DFT results

When the (P_Si + C_Si) complex in quartz (SiO₂) [P3₂21] (charge 0, spin 1/2, about C1 symmetry, nucleus: O with 1 C at 1.37 Å and 1 Si at 1.63 Å, 1.37 Å from the atom with the most spin) is calculated with HSE06 (remark: this charge is never the stable one), the isotropic ¹⁷O hyperfine coupling a is -16.2 MHz, the axial ¹⁷O hyperfine coupling b (A∥ = a + 2b) is -18.1 MHz, the quadrupole coupling eQVzz/h of ¹⁷O is -9.24 MHz, the field-gradient asymmetry η is 0.39, the net spin on the atom (in its Voronoi cell) is 0.095 electrons and the net s spin on the atom (in its PAW sphere) is 0.002 electrons.
When Mg on Al's site next to a vacancy of O in α-Al2O3 [R-3c] (charge 0, spin 1/2, about C1 symmetry, nucleus: O with 4 Al at 1.88 to 1.96 Å, 4.2 Å from the atom with the most spin) is calculated with HSE06, the isotropic ¹⁷O hyperfine coupling a is -28.0 MHz, the axial ¹⁷O hyperfine coupling b (A∥ = a + 2b) is -4.87 MHz, the quadrupole coupling eQVzz/h of ¹⁷O is 2.74 MHz, the field-gradient asymmetry η is 0.34, the net spin on the atom (in its Voronoi cell) is 0.039 electrons and the net s spin on the atom (in its PAW sphere) is 0.003 electrons.
When the Ti_Hf defect in baddeleyite-type HfO₂ (charge +1, spin 1/2, about C1 symmetry, nucleus: O with 3 Hf at 2.03 to 2.15 Å, 2.73 Å from the atom with the most spin) is calculated with PBEsol on HSE06 geometries, the isotropic ¹⁷O hyperfine coupling a is -5.36 MHz, the axial ¹⁷O hyperfine coupling b (A∥ = a + 2b) is -9.99 MHz, the quadrupole coupling eQVzz/h of ¹⁷O is 0.95 MHz and the net spin on the atom (in its Voronoi cell) is 0.063 electrons.
We ran DD-PBE0 on HSE06 geometries on the Ge_Zr defect in baddeleyite (ZrO₂) (charge +1, spin 1/2, about C1 symmetry, nucleus: O with 3 Zr at 2.06 to 2.15 Å, 2.62 Å from the atom with the most spin) and found that its isotropic ¹⁷O hyperfine coupling a is -10.4 MHz, its axial ¹⁷O hyperfine coupling b (A∥ = a + 2b) is -13.2 MHz, its quadrupole coupling eQVzz/h of ¹⁷O is -0.78 MHz and its net spin on the atom (in its Voronoi cell) is 0.077 electrons.
When the (V_O + V_Hf) complex in ordered Hf₀.₅Zr₀.₅O₂ [Pc] (polar orthorhombic phase, Hf and Zr in alternate (001) planes, charge -3, spin 1/2, on the O site with 2 Hf and 1 Zr at a mean 2.11 Å, about C1 symmetry, nucleus: O with 1 Hf at 1.94 Å and 1 Zr at 1.99 Å, 3.07 Å from the atom with the most spin) is calculated with DD-PBE0 on HSE06 geometries, the isotropic ¹⁷O hyperfine coupling a is -9.34 MHz, the axial ¹⁷O hyperfine coupling b (A∥ = a + 2b) is -1.37 MHz, the quadrupole coupling eQVzz/h of ¹⁷O is -0.88 MHz and the net spin on the atom (in its Voronoi cell) is 0.036 electrons.
We ran r2SCAN on HSE06 geometries on the P_Si defect in zircon-type HfSiO₄ (charge -2, spin 1/2, about C1 symmetry, nucleus: O with 1 Si at 1.67 Å and 2 Hf at 2.10 to 2.12 Å, 2.72 Å from the atom with the most spin) (remark: this charge is never the stable one; in a test radical the isotropic part was over 25% off the all-electron value) and found that its isotropic ¹⁷O hyperfine coupling a is -17.1 MHz and its axial ¹⁷O hyperfine coupling b (A∥ = a + 2b) is -1.87 MHz.
We ran r2SCAN on HSE06 geometries on the (Zn_Ga + Zn_Ga) complex in InGaZnO₄ [P2/m] (Ga and Zn ordered in rows, charge 0, spin 1, about C2h symmetry, nucleus: O with 3 Zn at 2.01 to 2.04 Å, with the most spin, mean of 2 alike) (remark: in a test radical the isotropic part was over 25% off the all-electron value) and found that its isotropic ¹⁷O hyperfine coupling a is -42.5 MHz and its axial ¹⁷O hyperfine coupling b (A∥ = a + 2b) is -46.2 MHz.
We ran DD-PBE0 on HSE06 geometries on the (V_In + Ti_In) complex in c-In₂O₃ (charge -1, spin 1/2, on the In site with 6 O at a mean 2.18 Å and the In site with 6 O at a mean 2.19 Å, about C1 symmetry, nucleus: O with 3 In at 2.11 to 2.12 Å, 3.04 Å from the atom with the most spin) (remark: this charge is never the stable one) and found that its isotropic ¹⁷O hyperfine coupling a is -9.27 MHz, its axial ¹⁷O hyperfine coupling b (A∥ = a + 2b) is -6.51 MHz, its quadrupole coupling eQVzz/h of ¹⁷O is 3.20 MHz and its net spin on the atom (in its Voronoi cell) is 0.037 electrons.
We ran PBEsol on HSE06 geometries on the Mn_Ga defect in beta-Ga₂O₃ (charge +1, spin 3/2, on the Ga site with 6 O at a mean 2.00 Å, about Cs symmetry, nucleus: O with 2 Ga at 1.87 Å and 1 Mn at 1.89 Å, 1.89 Å from the atom with the most spin) and found that its isotropic ¹⁷O hyperfine coupling a is 0.45 MHz, its axial ¹⁷O hyperfine coupling b (A∥ = a + 2b) is 2.64 MHz, its quadrupole coupling eQVzz/h of ¹⁷O is 6.42 MHz and its net spin on the atom (in its Voronoi cell) is 0.060 electrons.
We ran PBEsol on HSE06 geometries on the P_O defect in wurtzite ZnO [P6₃mc] (charge 0, spin 1/2, about C1 symmetry, nucleus: O with 4 Zn at 1.96 to 1.98 Å, 3.3 Å from the atom with the most spin) and found that its isotropic ¹⁷O hyperfine coupling a is -8.21 MHz, its axial ¹⁷O hyperfine coupling b (A∥ = a + 2b) is -5.20 MHz, its quadrupole coupling eQVzz/h of ¹⁷O is -0.71 MHz and its net spin on the atom (in its Voronoi cell) is 0.032 electrons.
We ran HSE06 on the V_O defect in hexagonal GeO₂ (charge +1, spin 1/2, about C1 symmetry, nucleus: O with 2 Ge at 1.74 to 1.75 Å, 3.33 Å from the atom with the most spin) (remark: this charge is never the stable one) and found that its isotropic ¹⁷O hyperfine coupling a is -7.01 MHz, its axial ¹⁷O hyperfine coupling b (A∥ = a + 2b) is -0.87 MHz, its quadrupole coupling eQVzz/h of ¹⁷O is -7.51 MHz, its field-gradient asymmetry η is 0.62, its net spin on the atom (in its Voronoi cell) is 0.013 electrons and its net s spin on the atom (in its PAW sphere) is 0.001 electrons.
When the (Hᵢ + Hᵢ) complex in sinoite (Si₂N₂O) (charge +1, spin 1/2, about C1 symmetry, nucleus: O with 2 Si at 1.62 to 1.63 Å, 2.22 Å from the atom with the most spin) is calculated with DD-PBE0 on HSE06 geometries (remark: this charge is never the stable one), the isotropic ¹⁷O hyperfine coupling a is -29.0 MHz, the axial ¹⁷O hyperfine coupling b (A∥ = a + 2b) is -7.18 MHz, the quadrupole coupling eQVzz/h of ¹⁷O is -5.33 MHz and the net spin on the atom (in its Voronoi cell) is 0.038 electrons.